{"compound": "KGdMo₂O₈", "space_group": "Pbcn", "method": "DFT-r2SCAN", "theoretical band gap [eV]": 4.0}
{"compound": "Al₄GeO₈", "space_group": "C2/m", "method": "DD-RSH-CAM with spin-orbit coupling", "theoretical band gap [eV]": 8.2}